Simulation summary

formula, symmetry, case, theory, remark, result
Ru, "P6_3/mmc, #194", "Br adatom on the (0001) surface, non-reconstructed (01-19) stepped surface, terraces of average width 10.5 Å bounded alternately by A and B steps, for the densely packed B step with triangular microfacets, Br line density 1/(8.1 Å) along the step", DFT (PBEsol), the same calculation in r2SCAN+rVV10 missed its lab check, "step-edge binding energy Eb (most favourable terrace site to most favourable step site, positive for attraction to the step) 0.22 eV; shift in step-edge energy per unit length for terrace-to-step transfer of bromine -27 meV/Å; base-10 logarithm of the occupation of the most favourable step site relative to the most favourable terrace site (dilute Boltzmann approximation, 25 °C) 3.7; base-10 logarithm of the occupation of the most favourable step site relative to the most favourable terrace site (dilute Boltzmann approximation, 200 °C) 2.3; base-10 logarithm of the occupation of the most favourable step site relative to the most favourable terrace site (dilute Boltzmann approximation, 400 °C) 1.6"
Co, Fm-3m, "adsorbed atomic Cl on the (111) surface, unreconstructed, with the B step (close-packed, with a triangular microfacet), on the vicinal (332) surface with terraces 11.3 Å wide, one Cl per 7.3 Å of step", DFT (PBEsol), the same calculation in r2SCAN+rVV10 missed its lab check, "step-edge binding energy Eb (most favourable terrace site to most favourable step site, positive for attraction to the step) 0.28 eV; shift in step-edge energy per unit length for terrace-to-step transfer of chlorine -38 meV/Å; base-10 logarithm of the occupation of the most favourable step site relative to the most favourable terrace site (dilute Boltzmann approximation, 25 °C) 4.7; base-10 logarithm of the occupation of the most favourable step site relative to the most favourable terrace site (dilute Boltzmann approximation, 200 °C) 2.9; base-10 logarithm of the occupation of the most favourable step site relative to the most favourable terrace site (dilute Boltzmann approximation, 400 °C) 2.1"
Ir, Fm-3m, "solute In on the (111) surface, unreconstructed, with the B step (close-packed, with a triangular microfacet), on the vicinal (332) surface with terraces 12.5 Å wide, one In per 8.1 Å of step", DFT (PBEsol), the same calculation in r2SCAN+rVV10 missed its lab check, "step-edge binding energy Eb (most favourable terrace site to most favourable step site, positive for attraction to the step) 0.66 eV; shift in step-edge energy per unit length for terrace-to-step transfer of indium -81 meV/Å; base-10 logarithm of the occupation of the most favourable step site relative to the most favourable terrace site (dilute Boltzmann approximation, 25 °C) 11.2; base-10 logarithm of the occupation of the most favourable step site relative to the most favourable terrace site (dilute Boltzmann approximation, 200 °C) 7.0; base-10 logarithm of the occupation of the most favourable step site relative to the most favourable terrace site (dilute Boltzmann approximation, 400 °C) 5.0"
RuAl, "Pm-3m, #221", "N adatom on the (110) surface, unreconstructed vicinal (5 4 -1) surface, steps along [1-11], terrace width 10.9 Å, one N atom per 10.3 Å of step length", DFT (PBEsol), the same calculation in r2SCAN+rVV10 missed its lab check, "step-edge binding energy Eb (most favourable terrace site to most favourable step site, positive for attraction to the step) 0.25 eV; shift in step-edge energy per unit length for terrace-to-step transfer of nitrogen -24 meV/Å; base-10 logarithm of the occupation of the most favourable step site relative to the most favourable terrace site (dilute Boltzmann approximation, 25 °C) 4.3; base-10 logarithm of the occupation of the most favourable step site relative to the most favourable terrace site (dilute Boltzmann approximation, 200 °C) 2.7; base-10 logarithm of the occupation of the most favourable step site relative to the most favourable terrace site (dilute Boltzmann approximation, 400 °C) 1.9"